Ag2Zn2SiO5 [Pc, No. 7] was studied in r2SCAN meta-GGA, where its magnetic moment equals 0.0 μB/atom.

Ni5GeO4(BO3)2 [C2/c] was studied in r2SCAN+U, where its magnetic moment equals 0.0 μB/atom.

Within SCAN, Ag4Cu5O10 [P-1] is found to have a magnetic moment of 0.0 μB/atom.

Within r2SCAN meta-GGA, Gd3Ni2Pb [Pmmn, No. 59] (remark: the magnetic order is undecided) is found to have a magnetic moment of 0.0 μB/atom.

FeMoF6 [P2/c, No. 13] was studied in HSE06 hybrid DFT, where its magnetic moment equals 0.2 μB/atom.

Within r2SCAN meta-GGA, Ag2MgGeS4 [Pc, No. 7] is found to have a magnetic moment of 0.0 μB/atom.

Within r2SCAN+rVV10, MgAl2Se4 [Cmmm, No. 65] is found to have a magnetic moment of 0.0 μB/atom.

Within r2SCAN meta-GGA, Sc2RhO5 [P2/c, No. 13] is found to have a magnetic moment of 0.0 μB/atom.

Within r2SCAN meta-GGA, Ca2MoCu [Immm, No. 71] is found to have a magnetic moment of 0.0 μB/atom.

Within r2SCAN meta-GGA, Sc3Ni8Zn5 [Pm-3m] is found to have a magnetic moment of 0.0 μB/atom.

BiGa3O6 [Pbcm, No. 57] was studied in r2SCAN+rVV10, where its magnetic moment equals 0.0 μB/atom.

AlNbO3 [P321] was studied in r2SCAN meta-GGA, where its magnetic moment equals 0.0 μB/atom.

Ti2V4CoAl3 [R-3m] was studied in DFT (PBEsol), where its magnetic moment equals 0.0 μB/atom.

HfTiSiO6 [P2_12_12, No. 18] was studied in r2SCAN meta-GGA, where its magnetic moment equals 0.0 μB/atom.

SrAg2S2 [I4_1/amd, No. 141] was studied in r2SCAN meta-GGA, where its magnetic moment equals 0.0 μB/atom.

BaCa2CuFe2O7 [P4/mmm, No. 123] was studied in r2SCAN+U, where its magnetic moment equals 0.0 μB/atom.

Rh2ZrS5 [P-3m1, No. 164] was studied in r2SCAN+rVV10, where its magnetic moment equals 0.0 μB/atom.

Within r2SCAN meta-GGA, Ba2Sr2BeO5 [Pmc2_1, No. 26] is found to have a magnetic moment of 0.0 μB/atom.

Within HSE06 hybrid DFT, lithium nickel dioxide (LiNiO2) [I4_1/a, No. 88] is found to have a magnetic moment of 0.0 μB/atom.

Cu2FeCrO4 [P2/m, No. 10] was studied in r2SCAN+U (remark: the magnetic order is undecided), where its magnetic moment equals 0.2 μB/atom.

Within HSE06 hybrid DFT, barium digermanide (BaGe2) [P4_332, No. 212] is found to have a magnetic moment of 0.0 μB/atom.

Within r2SCAN meta-GGA, Ti4Cr2AlSn [P-4m2] is found to have a magnetic moment of 0.1 μB/atom.

Within r2SCAN meta-GGA, TiTa2AgZnSn2Ge [P4/nmm] is found to have a magnetic moment of 0.0 μB/atom.

PtSi2As4 [R-3, No. 148] was studied in r2SCAN+rVV10, where its magnetic moment equals 0.0 μB/atom.

Within r2SCAN+rVV10, Th5Ir2H8O6 [I4/mmm, No. 139] (remark: the magnetic order is undecided) is found to have a magnetic moment of 0.0 μB/atom.

RuPd3P5 [P1, No. 1] was studied in r2SCAN+rVV10, where its magnetic moment equals 0.0 μB/atom.

ScFePt2 [I4/mmm, No. 139] was studied in r2SCAN meta-GGA, where its magnetic moment equals 0.8 μB/atom.

Within r2SCAN+U, Sr2FeCrO5 [Ima2, No. 46] is found to have a magnetic moment of 0.0 μB/atom.

TiGa3Si2 [Pmmn, No. 59] was studied in r2SCAN meta-GGA, where its magnetic moment equals 0.0 μB/atom.

Zn3Al2SiO8 [C2/m, No. 12] was studied in r2SCAN meta-GGA, where its magnetic moment equals 0.0 μB/atom.

Within r2SCAN meta-GGA, Cs2ZnSi [Cmcm] is found to have a magnetic moment of 0.0 μB/atom.

α-Ta3P was studied in r2SCAN meta-GGA, where its magnetic moment equals 0.0 μB/atom.